First-principles data

- GaVTa (Imma), (100)-plane biaxial strain: -1%: MACE-MPA-0 (machine-learned potential) (remark: without LO-TO splitting) top zone-centre optical mode 318 cm^-1
- Hf2Ge (I4/mcm), (001)-plane biaxial strain: -1%: hybrid DFT (HSE06) (remark: without LO-TO splitting) top zone-centre optical mode 254 cm^-1
- Al2Pt2La (P4/mmm), constrained to the LaPt2Zn2 lattice: hybrid DFT (HSE06) (remark: without LO-TO splitting) top zone-centre optical mode 359 cm^-1
- SnGe6Si (P3m1), under an applied pressure of 1 GPa: N12 (remark: without LO-TO splitting) top zone-centre optical mode 367 cm^-1
- Zn2HgMg2Se5 (I-4m2), under an applied pressure of 0.5 GPa: DFT (PBEsol) (remark: without LO-TO splitting) top zone-centre optical mode 331 cm^-1
- NbScSr2O6 (Fm-3m), constrained to the Sr2AlNbO6 lattice: DFT (PBEsol) (remark: without LO-TO splitting) top zone-centre optical mode 993 cm^-1
- AuPtCa2P2 (P-6m2): hybrid DFT (HSE06) (remark: without LO-TO splitting) top zone-centre optical mode 295 cm^-1
- NOF (P2_12_12_1), under an applied pressure of 4.5 GPa: PET-OMat-S+D3(BJ) (machine-learned potential) (remark: doubtful: it relaxed to a cell whose proportions differ from the given one's by over 8%; without LO-TO splitting) top zone-centre optical mode 2104 cm^-1
- Sn2SiC (P3m1), +2% uniaxial strain along [0001], other dimensions held: PET-OMat-S (machine-learned potential) (remark: without LO-TO splitting) top zone-centre optical mode 476 cm^-1
- GaIn4AsSb4 (R3m), under an applied pressure of 1.5 GPa: DFT (PBEsol) (remark: without LO-TO splitting) top zone-centre optical mode 213 cm^-1
- Al6P2AsSb3 (P3m1): DFT (r2SCAN) (remark: without LO-TO splitting) top zone-centre optical mode 439 cm^-1
- eta-Ti3N2 (R-3m), under an applied pressure of 5 GPa: DFT (PBEsol) (remark: without LO-TO splitting) top zone-centre optical mode 578 cm^-1
- Li3Te2 (P4mm): DFT (PBEsol) (remark: without LO-TO splitting) top zone-centre optical mode 386 cm^-1
- Al4YAg (Immm): DFT (PBEsol) (remark: without LO-TO splitting) top zone-centre optical mode 336 cm^-1
- Ga2CuNi (I-4m2): DFT (r2SCAN) (remark: without LO-TO splitting) top zone-centre optical mode 233 cm^-1
- NbZrAs (I4/mmm), (001)-plane biaxial strain: +1.6%: DFT (PBEsol) (remark: without LO-TO splitting) top zone-centre optical mode 270 cm^-1